Calculations on an O vacancy near the interface of amorphous SiO2 on amorphous InGaZnO4 (model 2) (0.5 Å into the amorphous InGaZnO4 from interface 2, at a site bonded to 2 In + 1 Si, Fermi level at the VBM of amorphous InGaZnO4, against O2 molecules) with HSE06 (remark: one site in one model; not checked against measurements) yield a formation energy (charge +1) of 3.02 eV and a formation energy (charge 0) of 4.82 eV.
Calculations on SiH2SiH2 adspecies on the Si termination of TaSi2(10-12) with optB88-vdW//rev-vdW-DF2 (remark: the same calculation in rev-vdW-DF2 missed its lab check; an adsorbate has partly split) yield a formation energy (against SiH4(g) and H2(g)) of -1.26 eV.
Calculations on Cu(acac) adsorbed on Al-terminated θ-CuAl2(001) precovered with 10.9 O per nm² (1.83 nm² cell, acac: acetylacetonate) with rev-vdW-DF2 (remark: this method missed its lab check on clean surfaces; the surface itself rearranges; a bond is so stretched that an adsorbate may be little more than its pieces; the layer rearranges into a higher form than its reference, and a lower one may exist; an adsorbed state may be short-lived; the layer has a lower arrangement that the search missed) yield a formation energy (against Cu(s), CH4(g), H2O(g) and H2(g)) of 3.41 eV.
Calculations on interstitial O in amorphous InGaZnO4 of low density (5.53 g/cm³) (at a site where it rests at charge 0 as a peroxide ion, with O bonded to Zn at 2.00 Å, In at 2.12 Å, Zn at 2.35 Å, In at 2.64 Å, and O bonded to In at 2.09 Å, Fermi level at the conduction band minimum, against ½O2) with r2SCAN (remark: a learned potential made the glass; not checked against measurements, and a related check on crystals missed; one site in one model) yield a formation energy (charge 0) of 0.93 eV and a formation energy (charge -2) of -1.73 eV.
With r2SCAN+rVV10//rev-vdW-DF2, we obtain for SiC on Ir(111) (remark: the same calculation in rev-vdW-DF2 missed its lab check) a formation energy (against CH4(g), SiH4(g) and H2(g)) of 0.41 eV.
Calculations on interstitial F in amorphous In-Ga-Zn oxide (In:Ga:Zn = 4:1:1) (at a site where it rests at charge -1 as a fluoride ion, with F bonded to Ga at 1.88 Å, In at 2.32 Å, Fermi level at the conduction band minimum, against ½F2) with r2SCAN (remark: a learned potential made the glass; not checked against measurements; one site in one model) yield a formation energy (charge -1) of -2.64 eV.
With optB88-vdW//rev-vdW-DF2, we obtain for Al(CH3CH(CH2)CH3)Cl/Al3Ta(110) (Al termination) (remark: the same calculation in rev-vdW-DF2 missed its lab check) a formation energy (against Al(s), CH4(g), HCl(g) and H2(g)) of 0.13 eV.
With rev-vdW-DF2, we obtain for CH2OH adsorbate on the silicon-terminated (112) face of tetragonal-phase WSi2 (remark: this method missed its lab check) a formation energy (against CH4(g), H2O(g) and H2(g)) of 0.59 eV.
With rev-vdW-DF2, we obtain for SiH2Cl on Co/Si-terminated CoSi2(110) (remark: this method missed its lab check) a formation energy (against SiH4(g), HCl(g) and H2(g)) of -1.85 eV.
Calculations on cyclo[C(CHCH3)CHCHCHCHCH] adsorbed on Ru(0001) precovered with 2.0 CN per nm² (in-plane cell area 1.02 nm²) with optB88-vdW//rev-vdW-DF2 (remark: the same calculation in rev-vdW-DF2 missed its lab check on clean surfaces) yield a formation energy (against CH4(g) and H2(g)) of 4.83 eV and a change in adsorption energy from the clean surface (positive if weaker) of -0.22 eV.
With HSE06 (relaxed in HSE06), we obtain for Cl on O's site in amorphous In-Ga oxide (In:Ga = 1:1) (at an O site originally bonded to Ga at 1.98 Å, Ga at 2.04 Å, In at 2.16 Å, In at 2.54 Å, Fermi level at the conduction band minimum, against ½Cl2 and ½O2) (remark: a learned potential made the glass; not checked against measurements; one site in one model) a formation energy (charge +1) of 1.82 eV and a formation energy (charge -1) of 4.10 eV.
Calculations on Al(iPr-amd) adsorbed on Co(0001) (iPr-amd: N,N'-diisopropylacetamidinate) with rev-vdW-DF2 (remark: this method missed its lab check) yield a formation energy (against Al(s), CH4(g), NH3(g) and H2(g)) of 3.95 eV.
Calculations on COH on the Si-terminated C49-TiSi2(021) surface (a < c < b) with r2SCAN+rVV10//rev-vdW-DF2 (remark: the same calculation in rev-vdW-DF2 missed its lab check) yield a formation energy (against CH4(g), H2O(g) and H2(g)) of 2.04 eV.
With DD-PBE0, we obtain for F_O in amorphous In-Ga oxide (In:Ga = 1:2) (parent site O, CN = 3: Ga 1.84 Å, In 2.11 Å, In 2.19 Å, Fermi level: CBM, references: ½F2, ½O2) (remark: a learned potential made the glass; not checked against measurements; one site in one model) a formation energy (charge +1) of 0.10 eV and a formation energy (charge -1) of -0.26 eV.
With RPBE//rev-vdW-DF2, we obtain for CH2CNHC on Co/Si-terminated CoSi(100) (remark: the same calculation in rev-vdW-DF2 missed its lab check) a formation energy (against CH4(g), NH3(g) and H2(g)) of 5.63 eV.
Calculations on MoNBr2 adsorbed on the Mo/N-terminated (001) surface of β-Mo2N with r2SCAN+rVV10//rev-vdW-DF2 (remark: the same calculation in rev-vdW-DF2 missed its lab check; some starts fell apart, so it may be short-lived) yield a formation energy (against Mo(s), HBr(g), NH3(g) and H2(g)) of -3.43 eV.